r2SCAN+rVV10 predicts that the cesium indium fluoride CsInF₃ [Fm3̄m, no. 225] has a calculated Eg of 3.17 eV.

r2SCAN+rVV10 predicts that NaHgCl [P4/nmm] has a volume per atom of 24.5 Å^3/atom.

PET-OMAD, anharmonic (SCPH), static frequency at 300 K, on a structure that the potential relaxed and DFT didn't predicts that K₂SnSeO₆ [Fm3̄m, no. 225] (temperature: 300) has a static ω(Γ) of the lowest optical branch at T = 300 K (SCPH, MLIP) of 85 cm^-1.

r²SCAN predicts that the Sr-Pd-Hg compound SrPdHg₂ [Cmcm, no. 63] has a net magnetic moment μ of 0.00 Bohr magnetons per atom.

r2SCAN+rVV10 predicts that defect chalcopyrite CdIn2Se4 [I-4] has a frequency of the lowest Γ-point optical mode of 58 cm^-1 and a frequency of the highest phonon mode of 232 cm^-1.

r²SCAN gives the lanthanum antimonide La₃Sb [Pm3̄m, no. 221] a ρ of 7.13 g/cm^3, a decomposition energy (negative if stable) of 87 meV/atom, a cohesive energy per atom of 4.31 eV atom⁻¹ and a Fermi-level density of states of 1.14 per eV per atom.

r²SCAN predicts that the lead gallium fluoride Pb₂GaF₇ [Fm3̄m, no. 225] (remark: without LO-TO splitting) has a top zone-centre optical mode of 608 cm^-1.

r²SCAN predicts that the Y-In-Al compound Y₂InAl₃ [P6₃/mmc, no. 194] has a solar absorptance αs (flat surface) of 42 %, a negative of the ratio of the real to the imaginary part of the permittivity at 633 nm of 0.00, an optical reflectivity at a wavelength of 633 nm of 54 %, a daylight transmittance at a film thickness of 10 nm of 18 %, a reflectivity difference ΔR between polarisations at λ = 633 nm of 5 points and a ⟨ε2^inter⟩ (λ = 800–2500 nm) of 32.9.